Computed values

At the HSE06+D3(BJ) level, an ultrathin sheet of ThOHCl in R-3m (2 monolayers) shows a theoretical Eg (direct) of 5.537 eV.
According to SOGGA, the (100) surface of BaPdO3 in C2/m (9.7 Å film) has an IP of 3.6 eV.
According to DFT-LDA, the (100) face of K₂NaNbSe₄ in I-42m (4.0 Å thick) (remark: doubtful: it includes the strain energy of another functional's geometry) has a surface formation energy of 0.3 J m⁻².
According to r2SCAN meta-GGA, the (100) face of CdHg₂Zn₂Se₅ in I-4m2 (4.2 Å thick) has a theoretical Eg (direct) of 1.774 eV.
At the PET-OMAD-S (machine-learned potential) level, LaY₅Ta₂O₁₄ in P1 (dopants on nearby sites) (remark: doubtful: the cells may differ in a second way, such as a distortion that only some of them made, so their differences needn't come from the stated change) shows a pairwise interaction energy ΔE_int (positive = repulsive) of 0.327 eV.
At the HSE06+D3(BJ) level, W₃Mo₂S₇Se₃ in Cm shows a theoretical Eg (direct) of 1.980 eV and a harmonic mean of the directional hole effective masses of 0.670 mₑ.
According to HSE06 hybrid DFT, V(N)⁰ (site 3 of 3) in B₃N₂P in C222 (24-atom supercell, elemental reference states) (remark: doubtful: it includes the strain energy of another functional's geometry) has an energy of formation of 4.7 eV.
At the r2SCAN+rVV10 level, the (101) face of Nb₂Co in I4/mcm (5.7 Å thick) shows a work function of 4.2 eV.
At the DFT-LDA level, Ti2AgAl3 in Cmmm (remark: without LO-TO splitting) shows a highest Γ-point phonon frequency of 345 1/cm.
According to r2SCAN0, LiBa₂Sr₂Bi₃O₁₂ in Fmmm (remark: doubtful: it includes the strain energy of another functional's geometry) has an E_mix (ref. LiBa₄Bi₃O₁₂ and LiSr₄Bi₃O₁₂, both Im-3m) of 1.361 meV per atom.
At the r2SCAN+SOC level, V(La)⁰ (14-fold site) in La₃Rh₂In₃ in P-1 (32-atom supercell, elemental reference states) (remark: doubtful: it includes the strain energy of another functional's geometry) shows an energy of formation of 2.6 eV.
At the rVV10 level, NaGeBiTe₃ in P3m1 shows a theoretical Eg (direct) of 1.117 eV.